First-principles data

Ni₂Al₃ (#164), free-standing 0.61 nm diameter [10-10] nanowire, 15 atoms per unit cell, composition Al₉Ni₆ / RPBE on rescaled r2SCAN geometries (remark: not checked against measurements) / excess energy over the bulk crystal (0 K) 0.986 eV/atom / excess energy per nominal surface area (0 K) 1.73 J/m²
Os₂Al₃ (#139), free-standing 1.32 nm thick (110) film, 6-layer slab / PBEsol on rescaled r2SCAN geometries (remark: not checked against measurements) / excess energy over the bulk crystal (0 K) 0.308 eV/atom / excess energy per nominal surface area (0 K) 2.38 J/m²
IrAl (#221), free-standing 2 nm diameter [111] nanowire, 122 atoms per unit cell, composition Al₆₁Ir₆₁ / RPBE on rescaled r2SCAN geometries (remark: not checked against measurements) / excess energy over the bulk crystal (0 K) 0.324 eV/atom / excess energy per nominal surface area (0 K) 1.89 J/m²
Ta₂Si (#140), free-standing 0.49 nm diameter [001] nanowire, 6 atoms per unit cell, composition Ta₄Si₂ / PBEsol on rescaled r2SCAN geometries (remark: not checked against measurements; run without spin, though it may be magnetic) / excess energy over the bulk crystal (0 K) 2.552 eV/atom / excess energy per nominal surface area (0 K) 3.17 J/m²
AuAl₂ (#225), free-standing 1.7 nm thick (100) film, 11 atomic layers, symmetric Al termination / RPBE on rescaled r2SCAN geometries (remark: not checked against measurements) / excess energy over the bulk crystal (0 K, surplus atoms referred to Al metal) 0.191 eV/atom / excess energy per nominal surface area (0 K, surplus atoms referred to Al metal) 1.40 J/m²
HfSi₂ (#63), free-standing 1.09 nm thick (001) film, 6-layer slab / PBEsol on rescaled r2SCAN geometries (remark: not checked against measurements) / excess energy over the bulk crystal (0 K) 0.312 eV/atom / excess energy per nominal surface area (0 K) 1.70 J/m²
TaC (#225), free-standing 1.34 nm thick (100) film, 6-layer slab / PBEsol on rescaled r2SCAN geometries (remark: not checked against measurements) / excess energy over the bulk crystal (0 K) 0.179 eV/atom / excess energy per nominal surface area (0 K) 1.74 J/m²
ScAl (#221), free-standing 3.1 nm thick (110) film, 13-layer slab / RPBE on rescaled r2SCAN geometries (remark: not checked against measurements) / excess energy over the bulk crystal (0 K) 0.092 eV/atom / excess energy per nominal surface area (0 K) 1.16 J/m²